Calculated properties

formula  symmetry  method  result
Pd7Te  Fm-3m  r2SCAN  ωp 2.69 eV; root-mean-square Fermi velocity 1.77 ×10⁵ m/s; ρ0λ product 13.7 ×10⁻¹⁶ Ω m²
Ca2Cu3Ga5  Ibam  r2SCAN  Cu–Ga nearest-neighbor distance 2.41 Å; Ca–Ga nearest-neighbor distance 3.06 Å
ZrCuAu  P-6m2  r2SCAN  Cu–Au nearest-neighbor distance 2.59 Å; Zr–Zr nearest-neighbor distance 2.92 Å
Sc2SiS  Cmcm  r2SCAN  real relative permittivity (n² − k²) at 633 nm 1.9; imaginary part of the dielectric constant at a wavelength of 633 nm 12
Zn2SnSb2  I4cm  r2SCAN+rVV10  DOS at the Fermi level (SOC included) 0.21 per eV per atom
C3H9AlCl2OSi  P21/c  r2SCAN+rVV10  ⟨q_Bader⟩(Al) 2.51 e; ⟨q_Bader⟩(H) 0.04 e; ⟨q_Bader⟩(Si) 3.02 e; ⟨q_Bader⟩(C) -0.84 e; ⟨q_Bader⟩(O) -1.73 e; ⟨q_Bader⟩(Cl) -0.82 e
Cs2VOF5  I4mm  r2SCAN shifted to the HSE06 gap  refractive index at 589 nm (E ⊥ c) 1.57; refractive index along the c axis at 589 nm 1.70
Pd2Pt8In  C2/m  r2SCAN  real relative permittivity (n² − k²) at 633 nm -18; imaginary part of the dielectric constant at a wavelength of 633 nm 24
Y2RuAg  P4/mmm  r2SCAN  imaginary part of the dielectric constant due to interband transitions at 0.5 eV 37; imaginary part of the dielectric constant due to interband transitions at 0.75 eV 24; imaginary part of the dielectric constant due to interband transitions at 1 eV 25; imaginary part of the dielectric constant due to interband transitions at 1.25 eV 23; imaginary part of the dielectric constant due to interband transitions at 1.5 eV 18; imaginary part of the dielectric constant due to interband transitions at 2 eV 13
HgCd2Te3  Cc  r2SCAN+rVV10  me* (DOS) 0.057 m0; conduction-band effective DOS at 300 K 3.4e+17 per cm³; energy separation to the next conduction band 0.97 eV; hole effective mass 0.54 m0; hole DOS mass mdh 1.5 m0; 300 K effective density of valence-band states NV 4.5e+19 per cm³
C12H24N2O2  P2_1/c  r2SCAN+rVV10  average volume per atom 7.3 Å^3/atom
TiTa5Nb4  C2/m  r2SCAN  average volume per atom 17.9 Å^3/atom
Ac3Zn2CoO9  P-3m1  HSE06  maximum magnitude of the atomic-sphere moment μ(Co) 1.11 μ_B; maximum magnitude of the atomic-sphere moment μ(O) 0.26 μ_B
Nb2CoPd  P4/mmm  r2SCAN  σ_abs/V for a small spherical nanoparticle in water at λ = 400–700 nm 13 μm²/μm³; σ_abs/V for a small spherical nanoparticle in water at λ = 700–1350 nm 3.4 μm²/μm³
VCoRhZn  F-43m  r2SCAN  imaginary part of the dielectric constant due to interband transitions at 0.5 eV 43; imaginary part of the dielectric constant due to interband transitions at 0.75 eV 39; imaginary part of the dielectric constant due to interband transitions at 1 eV 39; imaginary part of the dielectric constant due to interband transitions at 1.25 eV 33; imaginary part of the dielectric constant due to interband transitions at 1.5 eV 31; imaginary part of the dielectric constant due to interband transitions at 2 eV 47
Cs2CaMgAs2  P-4m2  r2SCAN+rVV10  B/G 1.71; speed of longitudinal sound waves 3.35 km/s; shear sound velocity 1.92 km/s; mean sound velocity vm 2.13 km/s; Debye characteristic temperature 198 K; minimum lattice contribution to the thermal conductivity 0.39 W/(m·K)